Calculated properties

r²SCAN+rVV10 predicts that the reaction O-InMe2* + H2O → O-InMe(OH)* + CH4 (co-reactant's ligand exchange; following O-H* + InMe3 → O-InMe2* + CH4; the grafted In is bonded to one O and one OH of the surface) on α-cristobalite SiO2(101) with 4.9 single Si-OH groups per nm² (1.63 nm² surface cell) has a bond distance of the new In-O bond in the product state of 2.02 Å and a bond distance of the new H-O bond in the product state of 1.00 Å.